Calculated properties

According to r2SCAN+rVV10, monoclinic Hf0.5Zr0.5O2, space group P21/c, with Ba on 6.25% and Nb on 12.5% of cation sites (zero external stress, random alloy modelled by one Hf13Zr13Nb4Ba2O64 SQS) (remark: the monoclinic phase is strongly distorted) has a Born effective charge Z* of Nb (average) of 6.22 e, a Born effective charge Z* of Hf (average) of 5.25 e, a Born effective charge Z* of Zr (average) of 5.34 e, a Born effective charge Z* of Ba (average) of 2.88 e and a Born effective charge Z* of O (average) of -2.63 e.